Compound; Symmetry; System; Theory; Remark; Result
monoclinic zirconia; P21/c; substitutional Ta on the Zr site paired with substitutional Y on the Zr site, in its lowest form at each charge; HSEsol; "its two charges lie on unlike sites or axes; not checked against measurements"; "(0/−1) thermodynamic transition level above the valence band edge 4.82 eV; d(ET − EV)/dp, 0/-1 level 21 meV/GPa; ∂(E_CBM − ε(0/-1))/∂P -14 meV/GPa"
outward diffusive transport of F at the mixed Ni–Si termination of NiSi(010); -; axes b < a < c, the most weakly bound atom of an adsorbed layer of 5.2 F atoms/nm² (3 per cell), with the others left on the surface, from its most stable site 2.15 to 4.3 Å deep to that up to 2.15 Å deep; rev-vdW-DF2 + harmonic transition-state theory; "not checked against measurements; a whole plane shifted sideways, so it may depend on the slab's size"; "log10 of the rate coefficient in 1/s at 200 °C 3.3; log10 of the rate coefficient in 1/s at 300 °C 4.9; log10 of the rate coefficient in 1/s at 400 °C 6.1"
hydroxylated wurtzite ZnO(0001), with 5.6 bridging OH per nm²; -; reaction O-H* + In(acac)3 → O-In(acac)2* + Hacac (first ligand exchange), 1.08 nm² cell; r²SCAN+rVV10; "crowded by its periodic images; the polar slab has an unscreened field"; "ZPE shift of the forward reaction barrier, from the adsorbed state -0.02 eV; zero-point correction to ETS, with the separated reactants as the zero of energy 0.01 eV"
SiH2CH3 adsorbed on Co/Si-terminated CoSi(100) precovered with 1.9 (EtCp) per nm²; -; 1.56 nm² cell; r²SCAN+rVV10//rev-vdW-DF2; "the same calculation in rev-vdW-DF2 missed its lab check on clean surfaces; the slab's lower magnetic state isn't used"; formation energy (gas-phase references: CH4, SiH4, H2) -1.15 eV
multilayer WS2 (N = 5) with layer sequence AbA BcB AbA BaB AcA; -; sites lettered from the bottom, anions in capitals; rev-vdW-DF2; "not checked against measurements; this method probably binds layers somewhat too strongly"; interlayer binding energy per van der Waals gap 22.62 meV/Å²
interstitial hydrogen near the interface between amorphous HfO2 and the underlying amorphous Al2O3; -; 1.9 Å into the amorphous Al2O3 from interface 1, bonded to 1 O at charge +1, bonded to 2 Al at charge -1; DFT-HSE06; "one site in one model; a metastable level; the H stays a proton, with its electrons on the stack's own atoms; not converged with the cell's size; this method missed its lab check; includes rebonding"; "vertical transition level relative to the a-HfO2 valence band maximum, q = 0 → -1 5.56 eV; relaxation energy after the vertical transition from charge 0 to -1 3.15 eV; vertical transition level relative to the a-HfO2 valence band maximum, q = -1 → 0 0.07 eV; relaxation energy after the vertical transition from charge -1 to 0 2.34 eV; mass-weighted structural difference between the equilibrium geometries in charge states 0 and -1 11.0 amu^½ Å"
Ru(0001) with one fcc-bound H atom per top-layer Ru atom; -; "surface Ru atom (bonded to 2 H and 9 Ru; level with the adsorbate-free surface's top heavy atom) beside reacted Hf(OEt)4 (turned into C8H21HfO4 (with H from the slab, on Ru)), coverage 0.63 per nm²"; r²SCAN+rVV10; other products may be lower; "smallest bond length d(Ru–H) 1.91 Å; longest Ru–H bond 1.93 Å; lower end of the Ru–Ru bond-length range 2.61 Å; d_max(Ru–Ru) 2.73 Å"
P6_3mc ZnO with a substitutional Mn_Zn concentration of 5.9×10²⁰ cm⁻³ (1.39% of Zn sites); -; periodic array of neutral dopants, at the undoped r2SCAN lattice, no spin-orbit coupling; DFT-r2SCAN; not checked against measurements; "theoretical E − E_VBM of the second-lowest majority-spin impurity band in the gap, band average 0.84 eV; theoretical lower edge of the second-lowest majority-spin in-gap impurity band relative to the valence band maximum 0.81 eV; theoretical top of the second-lowest majority-spin impurity band in the gap above the valence band edge 0.86 eV; filling fraction of the second-lowest in-gap impurity band in the majority-spin channel 100 %; Mn projection of the second majority-spin impurity band up from the bottom of the gap 66 %; proportion of the second-lowest in-gap impurity band localised on the neighbours of Mn (majority spin) 22 %"